Within r2SCAN+rVV10, Zr2P4O11F6 (P21/m, monoclinic) is found to have a density of 3.19 g/cm³, an energy above competing phases of 7 meV/atom and a cohesive energy of 5.73 eV/atom.

MnInSi (Pnma, orthorhombic) was studied in r²SCAN, where its energy of formation equals 0.0 eV per atom.

Li3AlF6 (C2/m, monoclinic) was studied in r2SCAN0, where its net moment equals 0.0 μB per atom.

Within r2SCAN+rVV10, InTe2 (Cmce, orthorhombic) is found to have an energy of formation of -0.3 eV per atom.